Q: What does r2SCAN+rVV10 give for BiTeS2 [No. 160] (spin polarisation off)?
A: The calculated smallest valence-to-conduction band separation at the same k-point is 0.84 eV.

Task: estimate the DFT-r2SCAN result for Ga3TiSi2 [No. 182].
Answer: formation energy per atom -0.03 eV/atom

Task: estimate the DFT-r2SCAN result for VAl3O7 [No. 146].
Answer: K_0 128 GPa

Task: estimate the DFT-r2SCAN result for FeZrP [No. 62].
Answer: calculated density 6.78 g/cm³, decomposition energy (negative if stable) 24 meV/atom, atomization energy per atom 5.59 eV/atom and DOS(E_F) 0.41 per eV per atom

Task: estimate the DFT-r2SCAN result for Pb5NiHo [No. 8] (remark: 4f moments left out).
Answer: magnetization M 0.00 μ_B/atom

Q: What does DFT-r2SCAN give for WNbInN4 [No. 2]?
A: The magnetization M is 0.00 μ_B/atom.

Task: estimate the DFT-r2SCAN result for PtZnO2 [No. 31].
Answer: magnetization M 0.00 μ_B/atom

Q: What does r2SCAN+rVV10 give for ScSbS3 [No. 62]?
A: The formation energy per atom is -1.23 eV/atom.

Q: What does PBEsol+DMFT at 600 K give for Ru3SrO9 [No. 164] (double counting: following, bands: pbesol, kelvin: 600)?
A: The magnetic-ion share of the DMFT DOS at the gap edge where that share is smaller (0 if gapless or if a wide band sets the gap) is 0.00 %.

Q: What does r2SCAN+rVV10 give for CrIn2Te6 [No. 1]?
A: The atomic volume is 32.8 Å³ per atom.

Task: estimate the r2SCAN+rVV10 result for Ga4As2O9 [No. 150].
Answer: calculated density 5.30 g/cm³ and atomization energy per atom 4.75 eV/atom

Task: estimate the r2SCAN+rVV10 result for TiNdTe3 [No. 63].
Answer: formation energy per atom -1.27 eV/atom